Calculated properties

Crystal, Space group, Method, Result
Mg3AsSb, Pmm2, PBEsol, modulus of rigidity (Hill average) 21.34 GPa; E_Hill 54.85 GPa; Poisson's ratio (Hill) 0.285
ordered MoS₁.₇₅Se₀.₂₅, No. 156, PET-OMat-S+D3(BJ) (machine-learned potential), modulus of rigidity (Hill average) 36.02 GPa; E_Hill 89.74 GPa; C11 207.0 GPa; C12 54.17 GPa; C13 12.29 GPa; C33 61.87 GPa
Co2NiAg, P3m1, PET-OMat-S (machine-learned potential), modulus of rigidity (Hill average) 57.48 GPa; E_Hill 153.4 GPa; C11 262.6 GPa; C12 138.8 GPa; C13 85.07 GPa; C33 255.7 GPa
ordered InP₀.₅Sb₀.₅, No. 166, MACE-MPA-0 (machine-learned potential), modulus of rigidity (Hill average) 21.92 GPa; E_Hill 58.02 GPa; C11 86.11 GPa; C12 41.40 GPa; C13 42.72 GPa; C33 69.80 GPa
N6 Nb1 Ta2 V3, No. 157, PET-MAD-S 1.6 (machine-learned potential), modulus of rigidity (Hill average) 45.92 GPa; E_Hill 129.4 GPa; highest phonon frequency at q = 0 for the cell used in the calculation 634.8 1/cm; enthalpy of mixing ΔH_mix from the P3m1 end members NbVN₂ and TaVN₂ -3.090 meV per atom
Gd4 Lu1 O12 Sc3, No. 2, SevenNet-l3i5 (machine-learned potential), modulus of rigidity (Hill average) 71.75 GPa; E_Hill 186.5 GPa; highest phonon frequency at q = 0 for the cell used in the calculation 633.2 1/cm; enthalpy of mixing ΔH_mix from the Pnma end members GdScO₃ and GdLuO₃ 3.637 meV per atom; Poisson's ratio (Hill) 0.299; longitudinal sound velocity v_l (polycrystalline) 5.908 km/s
Al3 Ga2 In1 N6, No. 8, PET-MAD-S 1.6 (machine-learned potential), modulus of rigidity (Hill average) 107.4 GPa; E_Hill 271.1 GPa; enthalpy of mixing ΔH_mix from the Cm end members InGa₅N₆ and InAl₅N₆ -3.105 meV per atom
Co3 Fe2 Ni3, No. 99, SevenNet-0 (machine-learned potential), modulus of rigidity (Hill average) 44.06 GPa; E_Hill 120.6 GPa; C11 185.3 GPa; C12 142.2 GPa; C13 137.3 GPa; C33 174.7 GPa